DFT results

Formula, Symmetry, Functional, ΔH_mix relative to Pb3Zr2TiO9 (P3m1) and Pb3Hf2TiO9 (P3m1) [meV/atom]
Hf1 O9 Pb3 Ti1 Zr1, "P3m1, #156", PBE+U, 0.533